When lanthanum indium silicide (La2In2Si) (space group Cmcm) is calculated with r2SCAN, the number of 5p electrons per indium atom in filled states is 2.1, the mean energy of the filled indium 5p states measured from the Fermi level is -2.49 eV, the number of 3p electrons per silicon atom in filled states is 2.9 and the mean energy of the filled silicon 3p states measured from the Fermi level is -2.20 eV.